{"compound": "Ba₂CaMg₃Sn₄", "space_group": "P4̄m2, No. 115", "system": "119Sn Mössbauer spectrum", "method": "r²SCAN", "mean isomer shift against CaSnO3 or SnO2 [mm/s]": 2.04}
{"compound": "Sm₂Zn₁₇", "space_group": "P6₃/mmc, No. 194", "method": "r²SCAN", "plasma frequency [eV]": 3.96, "rms Fermi velocity [×10⁵ m/s]": 6.48, "resistivity times mean free path [×10⁻¹⁶ Ω m²]": 21.8, "lowest plasma frequency [eV]": 3.87, "highest plasma frequency [eV]": 4.13, "resistivity times mean free path along best axis [×10⁻¹⁶ Ω m²]": 20.4}
{"compound": "SrPtGa₂Ge", "space_group": "Imm2, No. 44", "method": "r²SCAN", "electrons per atom (filled shells, Pt 5d)": 9.1, "band centre from the Fermi level (filled shells, Pt 5d) [eV]": -3.27, "electrons per atom (filled shells, Ga 4s)": 1.1, "band centre from the Fermi level (filled shells, Ga 4s) [eV]": -6.92, "electrons per atom (filled shells, Ga 4p)": 2.3, "band centre from the Fermi level (filled shells, Ga 4p) [eV]": -3.60}
{"compound": "AuSi", "space_group": "Cmcm, No. 63", "method": "r²SCAN", "states at the Fermi level per eV per atom of its element (Au 5d)": 0.012, "states at the Fermi level per eV per atom of its element (Si 3p)": 0.045}